alpha-GaN, H_i–Li_Ga complex, charge +1, spin 1, about Cs symmetry, nucleus: Li with 4 N at 1.91 to 2.25 Å, 1 H at 2.01 Å and 3 Ga at 2.55 to 2.59 Å, part of the defect, 2.05 Å from the atom with the most spin / r2SCAN on HSE06 geometries / ⁷Li isotropic hyperfine coupling constant -3.06 MHz / anisotropic ⁷Li hyperfine constant b (A∥ = a + 2b) 1.73 MHz / CQ(⁷Li) 0.22 MHz / local spin population from Voronoi analysis 0.052 electrons
wurtzite AlN (P63mc), Li_Al–Hf_Al complex, charge 0, spin 1/2, about C1 symmetry, nucleus: Li with 4 N at 1.92 to 2.26 Å, part of the defect, 2.26 Å from the atom with the most spin / PBEsol on HSE06 geometries / ⁷Li isotropic hyperfine coupling constant -5.86 MHz / anisotropic ⁷Li hyperfine constant b (A∥ = a + 2b) 2.67 MHz / CQ(⁷Li) -0.26 MHz / local spin population from Voronoi analysis 0.029 electrons